Calculated properties

Calculations on Mg-site Cu (CuMg) in MgTaPd6 [P4/mmm, #123] (sublattice concentration 1/4) with DFT-r2SCAN yield a lattice parameter a of 3.933 Å, a c-axis lattice parameter of 7.799 Å, a doped-site bond distance d_avg, averaged over the 12 nearest neighbours of 2.775 Å and a change in average atomic volume of -0.732 %.